First-principles data

alpha-Co, Re_Co center; RPBE; local moment on the solute: -0.4 μB; change in the total moment from the defect: -4.4 μB
Ni (space group Fm-3m), Re on Ni's site; GGA-PBEsol; local moment on the solute: -0.1 μB; change in the total moment from the defect: -4.8 μB